compound	symmetry	system	theory	remark	result
antifluorite CoLi₆O₄	-	-	TASK	-	largest spin moment on one atom 2.605 μB
Co₃Fe₂Ge	P3̄m1, no. 164	neutral missing Ge atom (VGe), 36-atom cell	GAM	-	largest spin moment on one atom 2.986 μB
CrRbCs₂F₆	Fm3̄m, no. 225	-	vdW-DF	-	largest spin moment on one atom 2.727 μB
vanadyl dibromide	Immm, no. 71	-	r2SCAN+rVV10	-	largest spin moment on one atom 0.905 μB
Fe2Nb2O7	C2/m	(010) surface, 8.1 Å film	HSE	-	largest spin moment on one atom 3.646 μB
Tl₉GdTe₆	I4/m, no. 87	-	MS-PBEl	-	largest spin moment on one atom 6.839 μB
CuRuCa₂O₆	R3, no. 146	-	HSE	doubtful	largest spin moment on one atom 1.917 μB
EuZn2Sn2	P4/nmm	(100) surface, 4.5 Å film	r²SCAN	-	largest spin moment on one atom 6.919 μB
FeBi₂TiO₆	R3, no. 146	-	r2SCAN+rVV10	-	largest spin moment on one atom 3.497 μB
MgFe2P2O8	P1	-	GGA-PBEsol	-	largest spin moment on one atom 3.327 μB
TiCr2Te2S4	Cm	-	HISS	-	largest spin moment on one atom 3.060 μB
GaFeCaO₄	Cmcm, no. 63	-	r2SCAN+rVV10	-	largest spin moment on one atom 3.830 μB
GdCsTe₄(100)	P4/nbm, no. 125	13.5 Å film	r²SCAN	-	largest spin moment on one atom 6.811 μB
Zn₄Sn₈Cd₄O₁₅N	Cm, no. 8	-	r2SCAN+D3(BJ)	doubtful: the moment doesn't fit the electron count, so bands are partly filled on this k-mesh	largest spin moment on one atom 0.116 μB
AlCr₄CuSe₈	F4̄3m, no. 216	-	r²SCAN	-	largest spin moment on one atom 3.159 μB
AlVSc₂O₆	R3, no. 146	-	PBEsol+SOC	-	largest spin moment on one atom 1.731 μB; largest orbital moment on one atom, in size 0.063 μB